At the HSE12 level, Rh3Cu (space group P-6m2, No. 187) shows a calculated E_gap of 0.00 eV. At the AM05 level, the Ti6Bi2P(10-10) surface (space group P-62m, No. 189) (18.8 Å film) shows a calculated E_gap of 0.00 eV. At the PBEsol level, La5P4Sb (space group C2/m) shows a calculated E_gap of 0.00 eV. According to r²SCAN, the (001) surface of SrTcO3 (space group C2/m) (12.3 Å film) has a calculated E_gap of 0.00 eV.